[DFT (r2SCAN)] half-Heusler HfCoSb: volume per atom = 18 Å³/atom
[hybrid DFT (HSE06)] orthorhombic MgAl2SiP4 in #31: calculated electronic band gap = 2.4 eV
[DFT (r2SCAN)] Ga3S4 in Fd-3m: shear modulus G = 26 GPa, Young modulus = 71 GPa
[DFT (r2SCAN)] orthorhombic RuGe in #62: ρ = 9.81 g cm⁻³, energy above the lowest-energy combination of other phases = 56 meV/atom, cohesive energy = 5.30 eV atom⁻¹, density of states at the Fermi energy = 0.75 per eV per atom